DFT results

We ran r2SCAN+rVV10 on Rb2Nb3Cl9 in C2/m (at 300 K) and found that its frequency below which heat is carried in 100 nm grains (50%) is 22 cm-1 and its frequency below which heat is carried in 100 nm grains (90%) is 78 cm-1. When hole carriers in Ba(AsF6)F in P-1 is calculated with r2SCAN+SOC, the Seebeck coefficient at 300 K (doping 1e+18 per cm³) is 714 μV/K, the Seebeck coefficient at 300 K (doping 1e+19 per cm³) is 516 μV/K, the Seebeck coefficient at 300 K (doping 1e+20 per cm³) is 316 μV/K and the Seebeck coefficient at 300 K (doping 1e+21 per cm³) is 101 μV/K. We ran r2SCAN+rVV10 on NaAlTe2 in I4/mcm and found that its energy above hull is 0.0 meV/atom, its cohesive energy is 3.28 eV/atom, its density is 4.42 g/cm³ and its formation energy with spin-orbit coupling is -0.803 eV/atom. When niobium oxydibromide in C2 is calculated with r2SCAN and r2SCAN+rVV10 (remark: signs depend on the cell's orientation), the electrons' part of the Pockels coefficient (r22) is -3.62 pm/V, the electrons' part of the Pockels coefficient (r12) is 0.23 pm/V, the electrons' part of the Pockels coefficient (r32) is 0.31 pm/V, the electrons' part of the Pockels coefficient (r43) is 0.40 pm/V, the electrons' part of the Pockels coefficient (r52) is -0.14 pm/V and the electrons' part of the Pockels coefficient (r41) is -0.16 pm/V. When BaGa2O4 in Cc is calculated with r2SCAN, the vibrational free energy (50 K) is 62 meV/atom, the vibrational free energy (100 K) is 59 meV/atom, the vibrational free energy (200 K) is 47 meV/atom, the vibrational free energy (298 K) is 27 meV/atom, the vibrational free energy (600 K) is -70 meV/atom and the vibrational free energy (1000 K) is -255 meV/atom. When BaIn2Te2Se2 in Cccm (temperature: 300 K) is calculated with r2SCAN+rVV10, the lattice thermal conductivity (a) is 2.0 W/(m K), the lattice thermal conductivity (b) is 1.2 W/(m K) and the lattice thermal conductivity (c) is 1.1 W/(m K). We ran r2SCAN+SOC on electrons in the conduction band of platinum(IV) fluoride in Fdd2 (remark: The electrons are so heavy that they may hop rather than move in bands, which the calculation assumes) and found that its Seebeck coefficient at 300 K (doping 1e+18 per cm³) is -784 μV/K, its Seebeck coefficient at 300 K (doping 1e+19 per cm³) is -586 μV/K, its Seebeck coefficient at 300 K (doping 1e+20 per cm³) is -387 μV/K and its Seebeck coefficient at 300 K (doping 1e+21 per cm³) is -193 μV/K. When Fe2SeS in P4mm (temperature: 300 K) is calculated with r2SCAN+rVV10, the median speed (heat carriers along the best direction) is 1.9 km/s and the median lifetime (heat carriers along the best direction) is 15 ps. We ran HSE06 on In2AlCrS6 in C2/c and found that its electronic permittivity is 6.80, its refractive index is 2.61, its birefringence is 0.117, its reflectance below the gap is 0.199 and its electronic polarisability is 32.9 Å³ per formula unit. When tetragonal iron monosulfide (temperature: 600 K) is calculated with r2SCAN+rVV10, the lattice thermal conductivity (a) is 5.5 W/(m K), the lattice thermal conductivity (b) is 5.5 W/(m K) and the lattice thermal conductivity (c) is 0.90 W/(m K). We ran r2SCAN+rVV10 and r2SCAN on Hg3BeTe4 in I-42m (remark: signs depend on the cell's orientation) and found that its piezoelectric stress coefficient (e14) is -0.22 C/m² and its piezoelectric stress coefficient (e36) is 0.00 C/m². When MgZnSe2 in Pmc21 is calculated with r2SCAN+rVV10, the rms displacement along one axis at 298 K (Mg) is 0.124 Å, the rms displacement along one axis at 298 K (Zn) is 0.124 Å and the rms displacement along one axis at 298 K (Se) is 0.111 Å. We ran r2SCAN+U on Mn3CrO6 in R-3 (temperature: 600 K) and found that its frequency below which heat is carried (50%) is 70 cm-1 and its frequency below which heat is carried (90%) is 228 cm-1. When Ba2GaSnP in P21/m (temperature: 600 K) is calculated with r2SCAN+rVV10, the median free path (heat carriers) is 12 nm, the median speed (heat carriers) is 1.7 km/s and the median lifetime (heat carriers) is 7.1 ps. When pyrite-type ruthenium(IV) sulfide (temperature: 300 K) is calculated with r2SCAN, the frequency below which heat is carried in 100 nm grains (50%) is 134 cm-1 and the frequency below which heat is carried in 100 nm grains (90%) is 301 cm-1. When CuWO4 in P-1 (at 300 K) is calculated with r2SCAN, the median speed (heat carriers along the worst direction) is 1.5 km/s and the median lifetime (heat carriers along the worst direction) is 9.6 ps. We ran r2SCAN+SOC on monoclinic disilver carbonate (remark: The undoped crystal's own electrons and holes change the coefficient by 10 μV/K or more up to 10¹⁸ per cm³ at 600 K and up to 10¹⁹ at 900 K, and the second set's often at heavier doping and lower temperature too. Those values hang on the gap, and on giving electrons and holes the same relaxation time. r2SCAN usually makes a gap too narrow. HSE06 gives these bands a gap of 1.87 eV) and found that its undoped Seebeck coefficient with scattering by density of states (600 K) is -617 μV/K and its undoped Seebeck coefficient with scattering by density of states (900 K) is -427 μV/K. We ran r2SCAN on CdGe2O5 in P-1 and found that its strongest infrared line is 705 cm-1, its strongest infrared line's intensity is 822 km/mol, its total infrared intensity is 5511 km/mol and its highest polar longitudinal frequency is 846 cm-1. We ran HSE06 on the Ca(2p3/2) photoemission peak of Ca2CrNbO6 in P21/c and found that its binding energy from the valence band top is 343.50 eV. We ran r2SCAN on MnTiVSe4 in Cm and found that its mean phonon frequency (Mn) is 135 cm-1, its mean phonon frequency (Ti) is 207 cm-1, its mean phonon frequency (V) is 198 cm-1 and its mean phonon frequency (Se) is 152 cm-1. We ran r2SCAN on Y3MnAlS7 in P63 (remark: without LO-TO splitting) and found that its top optical phonon is 481 cm-1. When CsFe(SO4)2 in P-3 is calculated with r2SCAN+U, the net moment is 0.00 μB/atom. When hole carriers in Ba3Ir2H12 in P-3m1 is calculated with r2SCAN+SOC (remark: The holes are so heavy that they may hop rather than move in bands, which the calculation assumes), the Seebeck coefficient at 300 K (doping 1e+18 per cm³) is 770 μV/K, the Seebeck coefficient at 300 K (doping 1e+19 per cm³) is 572 μV/K, the Seebeck coefficient at 300 K (doping 1e+20 per cm³) is 374 μV/K and the Seebeck coefficient at 300 K (doping 1e+21 per cm³) is 186 μV/K. We ran r2SCAN+rVV10 and r2SCAN on SrCl2·6H2O in P321 (remark: signs depend on the cell's orientation) and found that its piezoelectric stress coefficient (e11) is 0.00 C/m² and its piezoelectric stress coefficient (e14) is 0.02 C/m². When La5GaTe8 in I-4 is calculated with r2SCAN+SOC (remark: The undoped crystal's own electrons and holes change the coefficient by 10 μV/K or more up to 10¹⁸ per cm³ at 900 K, and the second set's often at heavier doping and lower temperature too. Those values hang on the gap, and on giving electrons and holes the same relaxation time. r2SCAN usually makes a gap too narrow. HSE06 gives these bands a gap of 1.38 eV), the undoped carriers of each sign (600 K) is 1.5e+15 per cm³ and the undoped carriers of each sign (900 K) is 1.5e+17 per cm³. When electrons in the conduction band of AgMgF3 in R-3c is calculated with r2SCAN+SOC, the highest power factor over relaxation time (300 K) is 2.9 ×10¹⁰ W/(m K² s), the highest power factor over relaxation time (600 K) is 8.2 ×10¹⁰ W/(m K² s) and the highest power factor over relaxation time (900 K) is 15 ×10¹⁰ W/(m K² s). We ran r2SCAN+U on Zn2CoTeO6 in C2/c (temperature: 300 K) and found that its frequency below which heat is carried in 100 nm grains (50%) is 70 cm-1 and its frequency below which heat is carried in 100 nm grains (90%) is 170 cm-1. When Y3Rh9Sn3Si2 in P-62m is calculated with r2SCAN+SOC (remark: The undoped crystal's own electrons and holes change the coefficient by 10 μV/K or more up to 10²¹ per cm³ at 300 K, up to 10²¹ at 600 K and up to 10²¹ at 900 K, and the second set's often at heavier doping and lower temperature too. Those values, of which some even have their sign reversed, hang on the overlap, and on giving electrons and holes the same relaxation time. HSE06 gives these bands no gap), the undoped carriers of each sign (300 K) is 4.1e+21 per cm³, the undoped carriers of each sign (600 K) is 4.1e+21 per cm³ and the undoped carriers of each sign (900 K) is 4.1e+21 per cm³. When Ca4NF5 in Immm is calculated with r2SCAN, the mean phonon frequency (Ca) is 230 cm-1, the mean phonon frequency (N) is 413 cm-1 and the mean phonon frequency (F) is 251 cm-1. When hole carriers in Ba3AlSb3 in Cmce is calculated with r2SCAN+SOC (remark: The undoped crystal's own electrons and holes change the coefficient by 10 μV/K or more up to 10¹⁸ per cm³ at 600 K and up to 10¹⁹ at 900 K, and the second set's often at heavier doping and lower temperature too. Those values hang on the gap, and on giving electrons and holes the same relaxation time. r2SCAN usually makes a gap too narrow. HSE06 gives these bands a gap of 0.80 eV), the Seebeck coefficient at 600 K (doping 1e+18 per cm³) is 582 μV/K, the Seebeck coefficient at 600 K (doping 1e+19 per cm³) is 426 μV/K, the Seebeck coefficient at 600 K (doping 1e+20 per cm³) is 239 μV/K and the Seebeck coefficient at 600 K (doping 1e+21 per cm³) is 76 μV/K. When vanadyl selenite in P21/c is calculated with r2SCAN+U and HSE06, the electronic permittivity is 3.90, the ionic permittivity is 4.69, the refractive index is 1.97, the birefringence is 0.176, the reflectance below the gap is 0.107 and the electronic polarisability is 9.08 Å³ per formula unit. We ran r2SCAN on GaP3O9 in P21/c and found that its highest phonon frequency is 1361 cm-1, its highest longitudinal phonon frequency at gamma is 1347 cm-1, its mean phonon frequency is 547 cm-1, its Debye temperature of the mean phonon frequency is 1050 K, its widest phonon gap is 94 cm-1 and its zero point energy is 101.8 meV/atom.